Computed values

r2SCAN meta-GGA gives KNa3GeNb2TeO12 (space group R3) an atomic volume of 13.0 Å^3/atom.

r2SCAN meta-GGA gives Li7Zn8N8 (space group F-43m) an incompressibility of 129 GPa.

r2SCAN meta-GGA predicts that Zr2Sc6KN9 (space group P6_3/mmc) has a magnetic moment of 0.00 μ_B/atom.

DFT (PBEsol) predicts that In4Mo6Ti4Cs (space group P4/mmm) has an incompressibility of 61 GPa.

r2SCAN meta-GGA predicts that BaAuH (space group P4/nmm) has a density of 7.59 g/cm3, a decomposition energy (negative if stable) of 101 meV atom⁻¹ and an E_coh of 3.22 eV/atom.

DFT (PBEsol) predicts that CrRuP (space group P-62m) has a maximum local magnetic moment of 2.12 Bohr magnetons, a spontaneous magnetization of 0.00 T, an abs((N_↑ − N_↓)/(N_↑ + N_↓)) at E_F of 0.00 % and an energetic preference for ferromagnetism over the lowest-lying alternative ordering of -129 meV per magnetic atom.

r2SCANh gives Ag31Te8IS8O32 (space group P1) a calculated fundamental gap including spin–orbit effects of 1.77 eV, a density of 6.40 g/cm3 and a decomposition energy (negative if stable) of 18 meV atom⁻¹.

r2SCAN meta-GGA predicts that Mo7Hf(010) surface (space group C2/m) has a surface energy of 2.85 J/m2.

r2SCAN meta-GGA predicts that kravtsovite (Ag2PdS) has an incompressibility of 84 GPa.

r2SCAN meta-GGA predicts that ScInB2O6 (space group R-3) has an atomic volume of 10.2 Å^3/atom.

r2SCAN+U gives Mg5Co2O8 (space group Immm) (no spin) an atomic volume of 9.3 Å^3/atom.

r2SCAN meta-GGA predicts that manganese distannide (space group I4/mcm) has a shear modulus μ of 42 GPa and a Young modulus of 101 GPa.

r2SCAN meta-GGA predicts that Zn44Ni35Ca(001) surface (space group P-1) (slab: large) has a ΔE_C* (r2SCAN) of 3.14 eV, a ΔE_O* (r2SCAN) of -0.67 eV and a r2SCAN adsorption energy of C relative to that of O of 3.81 eV.

r2SCAN+rVV10 predicts that zinc germanium phosphide (space group R3m) has a formation energy of -0.19 eV/atom. In experiments on ZnGeP2 (I-42d), the formation enthalpy is -96.7 kJ/mol, or -0.251 eV/atom.

HSE06 hybrid DFT predicts that Sr7Ge2S6 (space group Fmm2) has a calculated smallest direct gap of 2.38 eV and a calculated fundamental gap including spin–orbit effects of 2.30 eV.

r2SCAN meta-GGA gives beta-magnesium molybdate(110) surface a surface energy of 0.32 J/m2.